| formula | space group | measured | theory | result |
|---|---|---|---|---|
| La5ZnTe4 | #87 | - | r²SCAN+rVV10 | volumetric mass density 6.36 g/cm^3; energy relative to competing phases 11 meV/atom; atomisation energy per atom 4.81 eV per atom; DOS(E_F) 0.49 per eV per atom |
| InSn2S4 | #12 | - | r²SCAN+rVV10 | volumetric mass density 4.68 g/cm^3; energy relative to competing phases 94 meV/atom; atomisation energy per atom 3.64 eV per atom; DOS(E_F) 0.28 per eV per atom |
| ordered Zr0.5Ti0.5O2 | #13 | Zr0.5Ti0.5O2 (orthorhombic, Pbcn): density 5.15 g/cm³ (theoretical density from unit cell) | r²SCAN+U | volumetric mass density 5.28 g/cm^3 |
| SrGa2As2 | P2/m | density 5.175 g/cm³ (monoclinic, 200 K, X-ray density) | r²SCAN | volumetric mass density 5.13 g/cm^3; energy relative to competing phases -21 meV/atom; atomisation energy per atom 3.43 eV per atom |
| alpha-Sb2Te3 | - | density 6.49 g/cm³ | vdW-DF-cx | volumetric mass density 6.53 g/cm^3; energy relative to competing phases -31 meV/atom; DOS(E_F) 0.00 per eV per atom |
| Sb3AsTe3 | #166 | - | r²SCAN+rVV10 | volumetric mass density 6.39 g/cm^3; energy relative to competing phases 22 meV/atom; atomisation energy per atom 2.78 eV per atom; DOS(E_F) 0.04 per eV per atom |
| CuCoS4 | #14 | - | r²SCAN | volumetric mass density 4.63 g/cm^3; energy relative to competing phases 35 meV/atom; atomisation energy per atom 3.72 eV per atom; DOS(E_F) 0.33 per eV per atom |
| Na13Cd2 | P-1 | - | r²SCAN+rVV10 | volumetric mass density 1.76 g/cm^3; energy relative to competing phases 29 meV/atom; atomisation energy per atom 1.15 eV per atom; DOS(E_F) 0.43 per eV per atom |
| BaTe3 | P-421m | - | r²SCAN | volumetric mass density 5.96 g/cm^3; energy relative to competing phases 6 meV/atom; atomisation energy per atom 3.28 eV per atom |
| Rb2HfTe3O12 | #166 | - | r²SCAN | volumetric mass density 5.64 g/cm^3; energy relative to competing phases -96 meV/atom; atomisation energy per atom 4.49 eV per atom |
| ZnSiAsP | I212121 | - | r²SCAN+rVV10 | volumetric mass density 4.14 g/cm^3; energy relative to competing phases 8 meV/atom; atomisation energy per atom 3.60 eV per atom |
| Li7W5O16 | #1 | - | r²SCAN+U | volumetric mass density 6.94 g/cm^3; energy relative to competing phases 57 meV/atom |
| Sc5Al2O2 | Imma | - | r²SCAN | volumetric mass density 3.14 g/cm^3; energy relative to competing phases 104 meV/atom; atomisation energy per atom 5.27 eV per atom; DOS(E_F) 0.60 per eV per atom |
| GaIrO4 | #65 | - | r²SCAN | volumetric mass density 8.69 g/cm^3; atomisation energy per atom 4.88 eV per atom; DOS(E_F) 0.021 per eV per atom |
| Ni2Pd | #71 | - | r²SCAN | volumetric mass density 10.20 g/cm^3; energy relative to competing phases 57 meV/atom; atomisation energy per atom 4.40 eV per atom; DOS(E_F) 1.31 per eV per atom |
| Tm13In2 | C2/m | - | r²SCAN+rVV10 | volumetric mass density 9.53 g/cm^3; DOS(E_F) 0.95 per eV per atom |